According to LAK + Landauer transport, Ru at the Σ5 (210)[001] symmetric tilt grain boundary in bcc W (substituting for W, 1.11 solute atoms per nm²) (remark: the same calculation in r2SCAN missed its lab check on pure metals' clean boundaries; may not be converged) has an excess specific resistance relative to the clean boundary of 0.010 fΩ m², an ASR (area-specific resistance) of 1.60 fΩ m², a mean electron reflectance of 54.5 % and a Landauer–Büttiker conductance per unit area of 0.3399 ×10¹⁵ S/m².